First-principles data

Within PET-OMAD-S (machine-learned potential), AgAlSTe (I212121) is found to have a volume of 24.9 Å³/atom.